Calculated properties

Within r2SCAN, La₃Ir₂Ga₄ (C2/m) is found to have a calculated E_g of 0.00 eV. YZrCu₃ (Cmcm) was studied in r2SCAN, where its calculated E_g equals 0.00 eV. Within GW (G₀W₀@r²SCAN), ThTa₂O₇ (C2/m) is found to have a calculated E_g of 4.59 eV. Within GW (G₀W₀@r²SCAN), Ag₂CdSiTe₂Se₂ (C2) is found to have a calculated E_g of 1.43 eV.